At the r²SCAN+rVV10 level, Pca21-phase ZrO₂ doped with 6.25% La and 3.12% Ce (cation-site basis) and containing 1.56% compensating O vacancies (O-site basis) (cell relaxed to zero stress, single Zr₂₉La₂CeO₆₃ SQS, all units switched together via the tetragonal structure) (remark: this method missed its lab check; real films switch at far lower fields) shows an Ec (intrinsic, max. path slope, forward) of 7.1 MV/cm and a backward intrinsic coercive field (maximum-slope estimate from the switching path) of 4.6 MV/cm.

According to DFT-r2SCAN, polar orthorhombic (Pca21) ZrO₂ with Ti on 6.25% of the cation sites (film orientation (001), biaxial strain 0%, one Zr₃₀Ti₂O₆₄ SQS, switching path: uniform, via tetragonal) (remark: the same calculation in r2SCAN+rVV10 missed its lab check; real films switch at far lower fields) has an Ec (intrinsic, max. path slope, forward) of 7.1 MV/cm and a backward intrinsic coercive field (maximum-slope estimate from the switching path) of 10.4 MV/cm.